{"formula": "WRuRhIr", "sg": "Pmmm", "xc": "DFT (r2SCAN)", "W 5d orbital occupancy per atom": 4.7, "occupied W 5d band center relative to the Fermi level [eV]": -3.78, "Ru 4d orbital occupancy per atom": 7.2, "occupied Ru 4d band center relative to the Fermi level [eV]": -3.13, "Rh 4d orbital occupancy per atom": 8.1, "occupied Rh 4d band center relative to the Fermi level [eV]": -3.53}
{"formula": "Mg6In2N", "sg": "Fm-3m, no. 225", "xc": "DFT (r2SCAN)", "principal component of the electric field gradient at the magnesium site [×10²¹ V/m²]": -1.82, "EFG asymmetry parameter η at the Mg site": 0.00, "unsigned quadrupole coupling constant (QCC) of Mg [MHz]": 8.73, "frequency of the uppermost Mg NQR line [MHz]": 2.62, "principal component of the electric field gradient at the indium site [×10²¹ V/m²]": 0.00, "principal component of the electric field gradient at the nitrogen site [×10²¹ V/m²]": 0.00}
{"formula": "BaRuOF4", "sg": "Pbcm, no. 57", "xc": "DFT (r2SCAN)", "Ba 5p orbital occupancy per atom": 5.9, "mean energy of the filled barium 5p states measured from the valence band edge [eV]": -11.79, "Ru 4d orbital occupancy per atom": 5.8, "mean energy of the filled ruthenium 4d states measured from the valence band edge [eV]": -3.67, "O 2p orbital occupancy per atom": 4.8, "mean energy of the filled oxygen 2p states measured from the valence band edge [eV]": -4.77}
{"formula": "Rb3TlAc2O6", "sg": "C2/m, no. 12", "xc": "r2SCAN shifted to the HSE06 gap", "direct-transition absorption onset at α = 1 × 10⁴ cm⁻¹ [eV]": 3.27, "calculated absorption onset relative to the band gap [eV]": 0.55, "direct-transition absorption onset at α = 10 × 10⁴ cm⁻¹ [eV]": 3.53, "direct absorption coefficient at 589 nm [per μm]": 0.00, "ideal solar cell efficiency for a 0.5 μm thick absorber with direct absorption only [%]": 2.1}
{"formula": "Rb2ThSi3O9", "sg": "P63/m, no. 176", "xc": "r2SCAN shifted to the HSE06 gap", "RI (long-wavelength limit)": 1.61, "electronic dielectric constant": 2.59, "optical constant n at 589 nm": 1.62, "long-wavelength birefringence": 0.018, "birefringence value (Δn) at λ = 589 nm": 0.020, "Abbe value": 66}
{"formula": "CrSnVO6", "sg": "P42nm, no. 102", "xc": "r2SCAN+U", "mean atomic volume [Å3/atom]": 11}
{"formula": "Sc3NiPt2In3", "sg": "P-62m, no. 189", "xc": "DFT (r2SCAN)", "unscreened Drude plasma energy [eV]": 3.91, "smallest eigenvalue of the unscreened plasma frequency tensor [eV]": 3.00, "position of the lowest plasmon resonance [eV]": 12.95, "total solar absorptance of an opaque surface [%]": 44, "visible light transmittance of a 10 nm film [%]": 22, "width of the hyperbolic frequency range [eV]": 0.00}
{"formula": "Ca6PdAu5", "sg": "Cmmm, no. 65", "xc": "DFT (r2SCAN)", "Drude plasma energy ħΩ_p [eV]": 6.03, "rms Fermi velocity ⟨v_F²⟩^(1/2) [×10⁵ m/s]": 7.16, "λ × ρ0 [×10⁻¹⁶ Ω m²]": 10.6, "lowest Drude plasma frequency [eV]": 6.01, "maximum plasma energy ħω_p [eV]": 6.05, "ρλ along the most favorable axis [×10⁻¹⁶ Ω m²]": 10.4}